{"compound": "Bi2S3", "system": "sheet, two layers, parallel, S over S", "method": "DFT (LDA)", "ionization potential (IP) [eV]": 6.5}
{"compound": "WSeTe", "system": "sheet, two layers, turned 180°, Te over Se", "method": "PBE+D3(BJ)", "remark": "doubtful", "ionization potential (IP) [eV]": 5.3}
{"compound": "BiSbTe₃", "system": "two-dimensional (2D) nanosheet", "method": "DFT-r2SCAN", "remark": "doubtful", "ionization potential (IP) [eV]": 5.3}
{"compound": "MoTe₂", "system": "two-dimensional (2D) nanosheet, untwisted bilayer, Te facing a hollow of the other layer", "method": "DFT-r2SCAN", "remark": "doubtful", "ionization potential (IP) [eV]": 4.9}
{"compound": "Bi2SeTe2", "system": "sheet, two layers, turned 180°, Te over Te", "method": "DFT-HSE06", "ionization potential (IP) [eV]": 5.5}
{"compound": "GaSe", "system": "two-dimensional (2D) nanosheet, double layer, interlayer rotation 180°, Se at the Ga top site", "method": "PBEsol+D3(BJ)", "ionization potential (IP) [eV]": 5.3}
{"compound": "InTe", "system": "sheet", "method": "DFT (LDA)", "ionization potential (IP) [eV]": 5.7}
{"compound": "Tl₂O", "system": "two-dimensional (2D) nanosheet, bilayer, parallel stacking, Tl over O", "method": "PBEsol+D3(BJ)", "ionization potential (IP) [eV]": 5.0}